{"formula": "Tl₅FeCl₈", "sg": "F4̄3m", "xc": "r2SCAN+U+rVV10", "me* (DOS) [m₀]": 21, "effective density of states for electrons at T = 300 K [cm⁻³]": 2.5e+21, "energy offset of the next same-spin conduction band [eV]": 0.00, "effective hole mass [m₀]": 3.5, "hole DOS effective mass [m₀]": 8.4, "NV (300 K) [cm⁻³]": 6.1e+20}
{"formula": "LaB₂O₄Br", "sg": "P1̄", "xc": "r²SCAN", "me* (DOS) [m₀]": 39, "effective density of states for electrons at T = 300 K [cm⁻³]": 6.2e+21, "gap to the next-higher conduction band [eV]": 0.00, "effective hole mass [m₀]": 1.7, "hole DOS effective mass [m₀]": 5.8, "NV (300 K) [cm⁻³]": 3.5e+20}
{"formula": "CsCaTbCl₆", "sg": "P312", "xc": "r2SCAN+rVV10", "me* (DOS) [m₀]": 7.7, "effective density of states for electrons at T = 300 K [cm⁻³]": 5.4e+20, "gap to the next-higher conduction band [eV]": 0.00, "effective hole mass [m₀]": 6.8, "hole DOS effective mass [m₀]": 14, "NV (300 K) [cm⁻³]": 1.3e+21}
{"formula": "PbScO₂F", "sg": "P4mm", "xc": "r²SCAN", "me* (DOS) [m₀]": 0.39, "effective density of states for electrons at T = 300 K [cm⁻³]": 6.1e+18, "gap to the next-higher conduction band [eV]": 1.33, "effective hole mass [m₀]": 1.2, "hole DOS effective mass [m₀]": 3.0, "NV (300 K) [cm⁻³]": 1.3e+20}
{"formula": "ZnWO₄", "sg": "P2₁/c", "xc": "r²SCAN", "me* (DOS) [m₀]": 0.89, "effective density of states for electrons at T = 300 K [cm⁻³]": 2.1e+19, "gap to the next-higher conduction band [eV]": 1.08, "effective hole mass [m₀]": 0.83, "hole DOS effective mass [m₀]": 0.81, "NV (300 K) [cm⁻³]": 1.8e+19}
{"formula": "Ni₂(OH)₃Cl", "sg": "R3̄m", "xc": "r2SCAN+U", "me* (DOS) [m₀]": 6.7, "effective density of states for electrons at T = 300 K [cm⁻³]": 4.4e+20, "energy offset of the next same-spin conduction band [eV]": 0.00, "energy separation to the opposite-spin conduction band minimum [eV]": 0.72, "effective hole mass [m₀]": 2.9, "hole DOS effective mass [m₀]": 1.7}
{"formula": "Cs₂UO₂F₄", "sg": "C2/m", "xc": "r²SCAN", "me* (DOS) [m₀]": 36, "effective density of states for electrons at T = 300 K [cm⁻³]": 5.4e+21, "gap to the next-higher conduction band [eV]": 0.32, "effective hole mass [m₀]": 18, "hole DOS effective mass [m₀]": 13, "NV (300 K) [cm⁻³]": 1.2e+21}
{"formula": "K₂LaAcTe₄", "sg": "P2/m", "xc": "r2SCAN+rVV10", "me* (DOS) [m₀]": 0.97, "effective density of states for electrons at T = 300 K [cm⁻³]": 2.4e+19, "gap to the next-higher conduction band [eV]": 0.02, "effective hole mass [m₀]": 0.89, "hole DOS effective mass [m₀]": 1.5, "NV (300 K) [cm⁻³]": 4.4e+19}
{"formula": "BaCo(SeO₄)₂", "sg": "R3̄", "xc": "r2SCAN+U", "me* (DOS) [m₀]": 0.36, "effective density of states for electrons at T = 300 K [cm⁻³]": 5.4e+18, "energy offset of the next same-spin conduction band [eV]": 0.50, "energy separation to the opposite-spin conduction band minimum [eV]": 0.06, "effective hole mass [m₀]": 5.9, "hole DOS effective mass [m₀]": 9.6}
{"formula": "AgAuCr2Se4", "sg": "P-6m2", "xc": "r²SCAN", "me* (DOS) [m₀]": 2.6, "effective density of states for electrons at T = 300 K [cm⁻³]": 1e+20, "energy offset of the next same-spin conduction band [eV]": 0.69, "effective hole mass [m₀]": 0.74, "hole DOS effective mass [m₀]": 1.1, "NV (300 K) [cm⁻³]": 2.9e+19}
{"formula": "NaMg₂VF₈", "sg": "Cmmm", "xc": "r2SCAN+U", "me* (DOS) [m₀]": 20, "effective density of states for electrons at T = 300 K [cm⁻³]": 2.3e+21, "energy offset of the next same-spin conduction band [eV]": 1.90, "energy separation to the opposite-spin conduction band minimum [eV]": 1.25, "effective hole mass [m₀]": 37, "hole DOS effective mass [m₀]": 15}
{"formula": "BaAgPdF₆", "sg": "P1", "xc": "r²SCAN", "me* (DOS) [m₀]": 6.3, "effective density of states for electrons at T = 300 K [cm⁻³]": 4e+20, "energy offset of the next same-spin conduction band [eV]": 0.38, "effective hole mass [m₀]": 35, "hole DOS effective mass [m₀]": 20, "NV (300 K) [cm⁻³]": 2.2e+21}
{"formula": "C₈H₂₀AlNO", "sg": "P1̄", "xc": "r2SCAN+rVV10", "me* (DOS) [m₀]": 1.4, "effective density of states for electrons at T = 300 K [cm⁻³]": 4e+19, "gap to the next-higher conduction band [eV]": 0.37, "effective hole mass [m₀]": 11, "hole DOS effective mass [m₀]": 11, "NV (300 K) [cm⁻³]": 8.8e+20}
{"formula": "C₃₂H₂₈Cl₂CuN₄", "sg": "P1̄", "xc": "r2SCAN+rVV10", "me* (DOS) [m₀]": 11, "effective density of states for electrons at T = 300 K [cm⁻³]": 9.3e+20, "energy offset of the next same-spin conduction band [eV]": 1.66, "energy separation to the opposite-spin conduction band minimum [eV]": 1.66, "hole DOS effective mass [m₀]": 9.6, "NV (300 K) [cm⁻³]": 7.5e+20}
{"formula": "C₈H₆F₃IO₆S", "sg": "P1̄", "xc": "r2SCAN+rVV10", "me* (DOS) [m₀]": 4.2, "effective density of states for electrons at T = 300 K [cm⁻³]": 2.1e+20, "gap to the next-higher conduction band [eV]": 0.05, "effective hole mass [m₀]": 8.4, "hole DOS effective mass [m₀]": 7.1, "NV (300 K) [cm⁻³]": 4.7e+20}
{"formula": "LiSrLuS₃", "sg": "C2/m", "xc": "r²SCAN", "me* (DOS) [m₀]": 0.46, "effective density of states for electrons at T = 300 K [cm⁻³]": 7.7e+18, "gap to the next-higher conduction band [eV]": 0.92, "effective hole mass [m₀]": 1.1, "hole DOS effective mass [m₀]": 1.8, "NV (300 K) [cm⁻³]": 6.3e+19}
{"formula": "Na₂USiO₆", "sg": "I4₁/acd", "xc": "r²SCAN", "me* (DOS) [m₀]": 47, "effective density of states for electrons at T = 300 K [cm⁻³]": 8.1e+21, "gap to the next-higher conduction band [eV]": 0.00, "effective hole mass [m₀]": 7.3, "hole DOS effective mass [m₀]": 8.4, "NV (300 K) [cm⁻³]": 6.1e+20}
{"formula": "NaBiGe₂Cl₈", "sg": "P1̄", "xc": "r2SCAN+rVV10", "me* (DOS) [m₀]": 1.9, "effective density of states for electrons at T = 300 K [cm⁻³]": 6.5e+19, "gap to the next-higher conduction band [eV]": 0.16, "effective hole mass [m₀]": 1.2, "hole DOS effective mass [m₀]": 1.4, "NV (300 K) [cm⁻³]": 4e+19}
{"formula": "CsTlVS3", "sg": "P-1", "xc": "r2SCAN+rVV10", "me* (DOS) [m₀]": 3.8, "effective density of states for electrons at T = 300 K [cm⁻³]": 1.8e+20, "gap to the next-higher conduction band [eV]": 0.40, "effective hole mass [m₀]": 3.9, "hole DOS effective mass [m₀]": 5.2, "NV (300 K) [cm⁻³]": 3e+20}
{"formula": "Ca₃UO₆", "sg": "R3̄", "xc": "r²SCAN", "me* (DOS) [m₀]": 25, "effective density of states for electrons at T = 300 K [cm⁻³]": 3.2e+21, "gap to the next-higher conduction band [eV]": 0.00, "effective hole mass [m₀]": 4.6, "hole DOS effective mass [m₀]": 8.4, "NV (300 K) [cm⁻³]": 6.1e+20}
{"formula": "SrCeAgSe₂S", "sg": "Cmcm", "xc": "r2SCAN+rVV10", "me* (DOS) [m₀]": 1.5, "effective density of states for electrons at T = 300 K [cm⁻³]": 4.6e+19, "energy offset of the next same-spin conduction band [eV]": 0.07, "hole DOS effective mass [m₀]": 25, "NV (300 K) [cm⁻³]": 3.1e+21, "separation of the two highest valence bands in the VBM spin channel [eV]": 1.12}
{"formula": "C6H4N4O2Zn", "sg": "P212121", "xc": "r2SCAN+rVV10", "me* (DOS) [m₀]": 8.4, "effective density of states for electrons at T = 300 K [cm⁻³]": 6.1e+20, "gap to the next-higher conduction band [eV]": 0.00, "effective hole mass [m₀]": 10, "hole DOS effective mass [m₀]": 8.2, "NV (300 K) [cm⁻³]": 5.9e+20}
{"formula": "fergusonite-type EuTaO₄", "xc": "r²SCAN", "me* (DOS) [m₀]": 6.8, "effective density of states for electrons at T = 300 K [cm⁻³]": 4.4e+20, "energy offset of the next same-spin conduction band [eV]": 0.00, "energy separation to the opposite-spin conduction band minimum [eV]": 3.59, "effective hole mass [m₀]": 3.2, "hole DOS effective mass [m₀]": 2.1}
{"formula": "CdMnCl₄", "sg": "R3̄m", "xc": "r2SCAN+U+rVV10", "me* (DOS) [m₀]": 0.29, "effective density of states for electrons at T = 300 K [cm⁻³]": 3.9e+18, "energy offset of the next same-spin conduction band [eV]": 1.32, "energy separation to the opposite-spin conduction band minimum [eV]": 0.11, "effective hole mass [m₀]": 3.1, "hole DOS effective mass [m₀]": 4.0}